Computed values

| crystal | space group | method | electron effective mass [m_0] |
|---|---|---|---|
| α-PbCsI3 | #221 | DFT-LDA | 0.16 |
| Al4CdZnSe8 | #5 | r2SCAN meta-GGA | 0.21 |